formula; symmetry; method; result; expt.
TiZrB4; Immm, orthorhombic; r2SCAN; mean atomic volume 9.5 Å^3/atom; -
VAgO3; R-3, rhombohedral; r2SCAN+U; "density 5.78 g/cc; formation energy ΔE_cp relative to the most competing phases 22 meV atom⁻¹"; VAgO3 (orthorhombic): density = 5200 kg/m³
ZrScCdF9; P3m1, trigonal; r2SCAN; "density 3.20 g/cc; formation energy ΔE_cp relative to the most competing phases 43 meV atom⁻¹; cohesive energy per atom 5.24 eV atom⁻¹"; -
Bi4Pt3Sr3; I-43d, cubic; r2SCAN; formation energy from the elements -0.72 eV atom⁻¹; -